Compound & Space group & Functional & Estimated energy of the trivalent cerium 5d state below the bottom of the conduction band [eV] \\
\hline
monoclinic Ca₂P₂S₆ & P2₁/c, monoclinic & PBEsol, at the ground state's structure & 1.00 \\
SrAlH4I & P-1 & PBEsol ΔSCF estimate & 1.75 \\